Calculated properties

ordered Pd7Ga0.5Al0.5 in P4/mmm, #123 by DFT (r2SCAN) → absorption of a small sphere in water (400 to 700 nm) 17 μm²/μm³, absorption of a small sphere in water (700 to 1350 nm) 3.5 μm²/μm³
ScIr2Si4 in Pnma by DFT (r2SCAN) → absorption of a small sphere in water (400 to 700 nm) 11 μm²/μm³, absorption of a small sphere in water (700 to 1350 nm) 6.4 μm²/μm³
Ca2 Pt4 Sb3 Sn1 in P-4m2, #115 by DFT (r2SCAN) → absorption of a small sphere in water (400 to 700 nm) 25 μm²/μm³, absorption of a small sphere in water (700 to 1350 nm) 7.1 μm²/μm³
Sc4Pd7Ge6 in Im-3m by DFT (r2SCAN) → absorption of a small sphere in water (400 to 700 nm) 18 μm²/μm³, absorption of a small sphere in water (700 to 1350 nm) 5.0 μm²/μm³
Pb4HgSe5 in I4/mmm by r2SCAN+rVV10 → absorption of a small sphere in water (400 to 700 nm) 6.8 μm²/μm³, absorption of a small sphere in water (700 to 1350 nm) 0.86 μm²/μm³
C3 La3 Ru1 in Cmcm, #63 by DFT (r2SCAN) → absorption of a small sphere in water (400 to 700 nm) 13 μm²/μm³, absorption of a small sphere in water (700 to 1350 nm) 7.2 μm²/μm³
Pd1 Ru1 Ti2 in P4/mmm, #123 by DFT (r2SCAN) → absorption of a small sphere in water (400 to 700 nm) 9.2 μm²/μm³, absorption of a small sphere in water (700 to 1350 nm) 7.0 μm²/μm³
Y8PdGa2 in C2/m by DFT (r2SCAN) → absorption of a small sphere in water (400 to 700 nm) 20 μm²/μm³, absorption of a small sphere in water (700 to 1350 nm) 5.6 μm²/μm³
CeEu2Si4 in Immm by DFT (r2SCAN) → absorption of a small sphere in water (400 to 700 nm) 14 μm²/μm³, absorption of a small sphere in water (700 to 1350 nm) 6.8 μm²/μm³
F12 K2 Sc1 Zn3 in R-3m, #166 by DFT (r2SCAN) → absorption of a small sphere in water (400 to 700 nm) 3.7 μm²/μm³, absorption of a small sphere in water (700 to 1350 nm) 6.5 μm²/μm³
Al1 Cr1 in P4/nmm, #129 by DFT (r2SCAN) → absorption of a small sphere in water (400 to 700 nm) 7.8 μm²/μm³, absorption of a small sphere in water (700 to 1350 nm) 2.2 μm²/μm³
Al4 Ca1 Y5 in P4/mmm, #123 by DFT (r2SCAN) → absorption of a small sphere in water (400 to 700 nm) 16 μm²/μm³, absorption of a small sphere in water (700 to 1350 nm) 4.3 μm²/μm³
Ca3Pd3Au in Cmcm by DFT (r2SCAN) → absorption of a small sphere in water (400 to 700 nm) 28 μm²/μm³, absorption of a small sphere in water (700 to 1350 nm) 7.2 μm²/μm³
Pd1 Rh4 in Immm, #71 by DFT (r2SCAN) → absorption of a small sphere in water (400 to 700 nm) 6.8 μm²/μm³, absorption of a small sphere in water (700 to 1350 nm) 1.4 μm²/μm³
Ca1 Pd3 in I4/mmm, #139 by DFT (r2SCAN) → absorption of a small sphere in water (400 to 700 nm) 17 μm²/μm³, absorption of a small sphere in water (700 to 1350 nm) 5.9 μm²/μm³
Hf2 Mn1 Pd1 in Fm-3m, #225 by DFT (r2SCAN) → absorption of a small sphere in water (400 to 700 nm) 16 μm²/μm³, absorption of a small sphere in water (700 to 1350 nm) 4.6 μm²/μm³